Computed values

When LaNi$_{2}$NO$_{5}$ [P$\bar{1}$] is calculated with r2SCAN+U, the largest site-resolved magnetic moment is 1.65 μ_B, the magnetization is 0.00 T, the magnitude of the spin polarization at the Fermi level is 0.00 % and the E(lowest non-FM order) − E(FM) is -63 meV per magnetic atom.